First-principles data

Q: What does rMS-RPBEl give for a Cu-for-Ni substitution (5-fold site) in YNi<sub>3</sub>Si<sub>3</sub> (space group I4/mmm) (1 in 12)?
A: The density of states N(E) averaged over approximately E<sub>F</sub> ± 0.4 eV is 0.360 states/eV per atom.

Task: estimate the PBEsol result for Hf<sub>2</sub>Nb<sub>2</sub>Ta<sub>3</sub>TiC<sub>8</sub> (space group P1).
Answer: density of states N(E) averaged over approximately E<sub>F</sub> ± 0.4 eV 0.302 states/eV per atom, highest phonon frequency at q = 0 for the cell used in the calculation 717.2 1/cm and ΔE<sub>mix</sub> vs. C2/m HfNbTi<sub>2</sub>C<sub>4</sub> and C2/m HfNbTa<sub>2</sub>C<sub>4</sub> -11.53 meV atom⁻¹

Task: estimate the PBEsol result for a neutral Li monovacancy in LiPdH (space group P4/mmm) (48-atom cell).
Answer: density of states N(E) averaged over approximately E<sub>F</sub> ± 0.4 eV 0.138 states/eV per atom

Q: What does MS-B86bl give for a neutral Sn monovacancy in WSn<sub>3</sub>S<sub>4</sub>Se<sub>4</sub> (space group R3m) (48-atom cell)?
A: The density of states N(E) averaged over approximately E<sub>F</sub> ± 0.4 eV is 0.312 states/eV per atom.

Task: estimate the TM result for a neutral In-on-Al antisite in ordered Ag<sub>3</sub>In<sub>0.5</sub>Al<sub>0.5</sub> (space group R-3) (32-atom cell).
Answer: density of states N(E) averaged over approximately E<sub>F</sub> ± 0.4 eV 0.277 states/eV per atom

Task: estimate the HSE06 result for a neutral Pd vacancy (next to 4 Mn and 8 Pd) in MnCoPd6 (space group P4/mmm) (32-atom cell).
Answer: density of states N(E) averaged over approximately E<sub>F</sub> ± 0.4 eV 0.493 states/eV per atom, spin polarisation in the vicinity of the Fermi level -44.73 %, net spin magnetisation per cell 33.35 Bohr magnetons and largest single-site spin moment (m<sub>max</sub>) 4.459 Bohr magnetons

Task: estimate the PBEsol result for WFe4Zn (space group F-43m).
Answer: density of states N(E) averaged over approximately E<sub>F</sub> ± 0.4 eV 0.958 states/eV per atom, spin polarisation in the vicinity of the Fermi level -11.61 % and largest single-site spin moment (m<sub>max</sub>) 1.534 Bohr magnetons

Q: What does PBEsol give for a neutral Co-on-vanadium antisite in V<sub>2</sub>Co<sub>2</sub>Au (space group P4/mbm) (30-atom cell)?
A: The density of states N(E) averaged over approximately E<sub>F</sub> ± 0.4 eV is 0.979 states/eV per atom, the spin polarisation in the vicinity of the Fermi level is -2.09 %, the net spin magnetisation per cell is 1.486 Bohr magnetons and the largest single-site spin moment (m<sub>max</sub>) is 1.101 Bohr magnetons.

Task: estimate the GAM result for a neutral Nb monovacancy in TiNbCAs (space group P6<sub>3</sub>mc) (32-atom cell).
Answer: density of states N(E) averaged over approximately E<sub>F</sub> ± 0.4 eV 0.440 states/eV per atom

Q: What does WC give for an Os-for-Fe substitution in ScFeAl<sub>5</sub> (space group P4/mmm) (1 in 4)?
A: The density of states N(E) averaged over approximately E<sub>F</sub> ± 0.4 eV is 0.415 states/eV per atom.

Task: estimate the HSE06 result for a Ni-for-Pt substitution (site 1 of 5) in VPt<sub>14</sub>Zn (space group P4/mmm) (1 in 28).
Answer: density of states N(E) averaged over approximately E<sub>F</sub> ± 0.4 eV 0.685 states/eV per atom, spin polarisation in the vicinity of the Fermi level -10.56 %, net spin magnetisation per cell 0.729 Bohr magnetons and largest single-site spin moment (m<sub>max</sub>) 1.583 Bohr magnetons

Q: What does r2SCAN give for LaPtSi (space group Fdd2)?
A: The density of states N(E) averaged over approximately E<sub>F</sub> ± 0.4 eV is 0.612 states/eV per atom.